With r2SCAN, we obtain for Ca2Zn3Ga (space group Fmmm) a spectral reflectance R(λ) at 450 nm of 60 %, a spectral reflectance R(λ) at 550 nm of 67 %, a spectral reflectance R(λ) at 633 nm of 78 % and a spectral reflectance R(λ) at 650 nm of 79 %.